Simulation summary

RPBE ΔSCF on r2SCAN+rVV10 geometries run on bare Co(0001), surface Co atom (bonded to 9 Co, and to O of the adsorbate; level with the adsorbate-free surface's top heavy atom; one of 3 alike) beside the adsorbed product of the step MoOCl4 → MoOCl3* + Cl*, coverage 1.19 per nm² (remark: its lab check passed, but had no case like this; the product may have lower forms; about the mean of a spin-split line) finished: Co 2p3/2 chemical shift referenced to the substrate's own Co 2p3/2 line = -0.10 eV